| formula | space group | system | method | remark | result |
|---|---|---|---|---|---|
| IGZO | P2/m, monoclinic | hafnium incorporated on the indium sublattice next to antisite zinc on the gallium sublattice, Ga and Zn ordered in rows, charge +1, spin 1/2, on the In site with 6 O at a mean 2.19 Å, about Cs symmetry, nucleus: Zn with 5 O at 1.96 to 2.20 Å, 2.05 Å from the atom with the most spin, mean of 2 alike | DD-PBE0 on HSE06 geometries | the isotropic part lacks core polarization | ⁶⁷Zn isotropic hyperfine interaction A_iso -11.5 MHz; Zn-67 anisotropic HFCC A_dip (A∥ = A_iso + 2A_dip) -0.54 MHz |
| clean C54-TiSi2(001) slab | - | N atom (bonded to 2 C and Hf, and to Ti of the surface; one of 2 alike) of intact adsorbed HfCp(NMe2)3, surface coverage 0.64 nm⁻² | RPBE ΔSCF on r2SCAN+rVV10 geometries | not checked against measurements; the thin slab distorts; the surface is metastable, as it has a lower form; partly dissociated, with a bond stretched by over 18%; at best metastable, as a reacted form is lower | core-level N 1s binding-energy shift (relative to N bonded to 2 C and Hf in gaseous HfCp(NMe2)3, a mean over 3 such atoms, after adding the adsorbate-free surface's work function) -0.60 eV |
| unsupported (010) nanosheet comprising 6 cationic layers of orthorhombic Pca21-ZrO2 | - | polar axis ∥ c, uncapped, 2×1 cell, Zr-site La doping in the first subsurface cation plane, 2 La and 1 O vacancy per 54 Å² | one-shot HSE06 on r2SCAN+rVV10 orbitals and geometries | not checked against measurements; the k-mesh can miss a band edge | vacuum level on the side nearer the dopants minus the valence band edge energy 8.11 eV; E_vac − E_VBM at the far surface 8.77 eV; electron affinity (EA) at the face closest to the dopants 2.87 eV; electron affinity of the far surface 3.52 eV; calculated VBM–CBM gap (counting any surface states) 5.25 eV |
| amorphous GaZnO_x (Ga/Zn = 1/1) | - | O atom (bonded to 2 Ga and 1 Zn; to 2 Ga and 2 Zn without the defect; 3.32 Å from the defect) at interstitial H (charge -1; as H on metal; nearest metals Zn at 1.7 Å, Zn at 1.7 Å, Ga at 3.1 Å, Ga at 3.2 Å and Ga at 3.4 Å) | r2SCAN | not checked against measurements; a learned potential made the glass; usually not the lowest form at this charge; without the cell's charged background, about 0.2 eV higher per unit of positive charge; with the core hole its sign may differ | initial-state O 1s core-level shift (CLS) from the mean O binding energy in the defect-free film -0.52 eV; initial-state O 1s core-level binding energy shift relative to the same atom in the defect-free structure -0.14 eV |
| M-phase (P21/c) ZrO2 (-111) film with 6 layers of metal ions and vacuum on both sides | - | both faces carrying 2 H2O each, Al-doped (2 Al for Zr, 1 V_O) per 44 Å² cell, dopants in the outermost cation plane | one-shot HSE06 on r2SCAN+rVV10 orbitals and geometries | the same calculation in r2SCAN+rVV10 missed its lab check; includes a lasting rearrangement of the host | segregation energy E_seg relative to the slab centre (negative = favourable) -1.056 eV per Al |
| adsorbate-free Si(001)-(2x1) | - | band of the Si-Ge stretch of GeH3 bonded to Si (mixed with the motion of the slab's own bonds; one mode per cell) at the reacting site after the step GeH4(g) → GeH3* + H* (at the two atoms of one dimer (bare Si and bare Si)), cell area 2.4 nm² | r2SCAN+rVV10 | the product may have lower forms | vibrational frequency in the harmonic approximation 417 1/cm; harmonic vibrational frequency upon H-to-D isotopic substitution 395 1/cm |
| niobium mononitride | P-6m2, hexagonal | F_{i} diffusion, along [001], where transport is fastest, 1 bar F2 atmosphere, treated as an ideal dilute solution without compound formation | PBEsol + harmonic transition-state theory on rescaled r2SCAN geometries and vibrations | not checked against measurements | log10 P (permeability in atoms/m/s, T = 100 °C) -30.8; log10 P (permeability in atoms/m/s, T = 400 °C) -9.2; log10 P (permeability in atoms/m/s, T = 800 °C) 0.9 |
| Mn interstitial in hydrogenated amorphous silicon carbonitride (a-SiCN:H, 39 at.% H) | - | electron chemical potential at midgap | r2SCAN | not checked against measurements; the glass is a bond-switching model; no lower charge was tried | energetically favoured charge state 0.00 e |
| ordered Hf0.5Zr0.5O2 | Pc, monoclinic | nitrogen incorporated on the oxygen sublattice next to nitrogen incorporated on the oxygen sublattice, polar orthorhombic phase, Hf and Zr in alternate (001) planes, charge -1, spin 1/2, on the O site with 2 Hf and 1 Zr at a mean 2.11 Å and the O site with 2 Hf and 2 Zr at a mean 2.19 Å, about C1 symmetry, nucleus: Zr with 5 O at 2.06 to 2.29 Å and 2 N at 2.09 to 2.21 Å, 2.21 Å from the atom with the most spin | PBEsol on HSE06 geometries | this charge is never the stable one; the isotropic part lacks core polarization | ⁹¹Zr dipolar hyperfine term T (A∥ = a_iso + 2T) -0.03 MHz |
| w-aluminum nitride | - | oxygen incorporated on the nitrogen sublattice next to oxygen incorporated on the nitrogen sublattice, charge +1, spin 1/2, about Cs symmetry, nucleus: N with 4 Al at 1.88 Å, 3.59 Å from the atom with the most spin | DD-PBE0 on HSE06 geometries | this charge is never the stable one | ¹⁴N isotropic hyperfine coupling constant 37.5 MHz; dipolar hyperfine coupling T of ¹⁴N (A∥ = A_iso + 2T) 3.03 MHz; CQ(¹⁴N) 0.14 MHz; spin density integrated over the atom's Voronoi cell 0.075 electrons |
| wurtzite ZnO with 4.17% Li and 4.17% Y on the cation sublattice | - | cell relaxed to zero stress, single Zn44Li2Y2O48 SQS, all units switched together via the layered hexagonal phase | r2SCAN | the same calculation in r2SCAN+rVV10 missed its lab check; real films switch at far lower fields | theoretical intrinsic coercivity from the steepest slope of the polarization-reversal path, forward 15.3 MV/cm; intrinsic coercive field from the maximum slope of the switching path, backward 15.6 MV/cm |
| amorphous HfO2 loaded with 5.0 nm⁻² HBr, starting from the bare surface | - | recoil ejection of H2O from the surface, COM kick to H2O along the outward normal, 1 O-Hf bond to slab, group's O at depth 3.60 Å from topmost atom, A_cell = 1.19 nm², T = 0 K | r2SCAN+rVV10 on r2SCAN geometries | not checked against measurements; a learned potential made the glass | unrelaxed removal energy of neutral H2O (all atoms fixed) 1.78 eV |